| formula | symmetry | functional | shear modulus [GPa] | Young's modulus [GPa] |
|---|---|---|---|---|
| Li<sub>2</sub>MgGeTe<sub>4</sub> | I-4 | r²SCAN+rVV10 | 11 | 28 |
| V<sub>5</sub>AlC<sub>2</sub> | Immm | r²SCAN | 106 | 274 |
| DyPaO<sub>4</sub> | P4/mmm | r²SCAN | 94 | 246 |
| SrNi5P2 | C2/m | r²SCAN | 56 | 146 |
| Sr2PtN2 | I4/mmm | r²SCAN+rVV10 | 45 | 114 |
| BiScS<sub>3</sub> | R3c | r²SCAN+rVV10 | 27 | 71 |
| Ca<sub>2</sub>TaMoO<sub>6</sub> | P2<sub>1</sub>/c | r²SCAN+U | 89 | 228 |
| CoB | Pnma | r²SCAN | 165 | 424 |